Computed values

crystal	case	functional	remark	nearest-neighbor Zn-F distance (charge state +1) [angstrom]	Zn off-site displacement, q = +1 [angstrom]	nearest-neighbor Zn-F distance (charge state 0) [angstrom]	Zn off-site displacement, q = 0 [angstrom]	nearest-neighbor Zn-F distance (charge state -2) [angstrom]	Zn off-site displacement, q = -2 [angstrom]
fluorite CaF<sub>2</sub>	zinc substitutional on calcium (ZnCa)	HSE06	this charge state isn't settled	2.03	0.36	2.06	0.01	2.74	0.00